crystal, space group, system, method, result
La4Pt3AuGe8, Cm, -, DFT-r2SCAN, Pt–neighbour distance averaged over the 5 closest atoms 2.516 Å; Au–neighbour distance averaged over the 5 closest atoms 2.607 Å
C3N3Si2Ti8, P-3m1, "Zr at the Ti position (next to 6 N), with 12.5% zirconium", DFT-PBEsol, density of states N(E) averaged over approximately EF ± 0.4 eV 0.306 states/eV per atom
TaFe2Pb3O9, P-3m1, "neutral Pb vacancy (site 2 of 2), 30-atom cell", DFT-r2SCAN, density of states N(E) averaged over approximately EF ± 0.4 eV 0.084 states/eV per atom; cell spin magnetic moment 16 μB; maximum local spin moment 3.846 μB
AuGa2La, Cmcm, -, DFT-HSE06, calculated band gap 0.00 eV
AtCaHO, C2/m, "(010) slab, thickness t = 8.3 Å", DFT-HSE06, surface energy per unit area 0.25 J/m^2
CoCu3Y4, Pmm2, "Ni at the Co position, sublattice concentration 1/4", DFT-HSE06, density of states N(E) averaged over approximately EF ± 0.4 eV 0.577 states/eV per atom
NiO6Sr4, R-3c, -, DFT-r2SCAN, cell length a 9.573 Å; lattice constant c 11.83 Å
orthorhombic dichromium boride, -, -, TASK, density of states N(E) averaged over approximately EF ± 0.4 eV 0.729 states/eV per atom